Pb5S3Te2 (R-3m), (010) surface, 6.5 Å film
functional: SOGGA
remark: doubtful: it includes the strain energy of another functional's geometry
surface formation energy: 0.6 J m⁻²

2H-niobium diselenide (P63/mmc, hexagonal), O-on-Se substitution (O_Se), 1/16 substitution
functional: HSE06+D3(BJ)
remark: doubtful: the cells may differ in a second way, such as a distortion that only some of them made, so their differences needn't come from the stated change
density of states within about 0.4 eV of the Fermi energy: 0.500 states/eV per atom

AlSiP3 (Pnma, orthorhombic)
functional: HSE06
theoretical smallest valence-to-conduction band gap at the same k-point: 1.910 eV

LaCoIn5 (P4/mmm, tetragonal), neutral In antisite on the Co site (In_Co), supercell of 28 atoms
functional: LDA
density of states within about 0.4 eV of the Fermi energy: 0.481 states/eV per atom

Sr3Al2MoO9 (P-3m1, trigonal), N-on-O substitution (N_O) (next to 1 Al and 1 Mo), N doping level: 11.1%
functional: r2SCAN
net spin magnetic moment per cell: 0.961 μB
maximum atom-resolved spin moment: 0.161 μB

IrCoNi4Al6 (I4mm), neutral Co-on-Ni antisite (site 1 of 4), 24-atom cell, from the pure elements
functional: TM
remark: doubtful: it includes the strain energy of another functional's geometry
formation enthalpy: 0.1 eV

InGaPSb (P3m1), As substituting for Sb, 1 in 9
functional: AM05
remark: doubtful: it includes the strain energy of another functional's geometry
energy of substitution: -0.3 eV

ordered SrPbSTe0.5Se0.5 (Pm, monoclinic)
functional: PBEsol
mixing enthalpy with respect to R3m SrPbSSe and R3m SrPbSTe: 12.08 meV/atom

Ta3Zn2N (P4132, cubic), Nb-on-Ta substitution (Nb_Ta), 1/12 substitution
functional: r2SCAN
energy of substitution: -0.1 eV

NbSn5 (Pmma, orthorhombic), neutral O interstitial defect (O_i), supercell of 24 atoms
functional: optPBE-vdW
density of states within about 0.4 eV of the Fermi energy: 0.471 states/eV per atom

cesium dichlorobromide (P63/mmc, hexagonal)
functional: r2SCAN
remark: doubtful
hole eff. mass (directional harmonic avg.): 2.329 m₀

Ta2O5 (Pmmn), Ce substituting for Ta, 25% Ce
functional: PBEsol
remark: doubtful: the moment doesn't fit the electron count, so bands are partly filled on this k-mesh
net spin magnetic moment per cell: 0.810 μB
maximum atom-resolved spin moment: 0.213 μB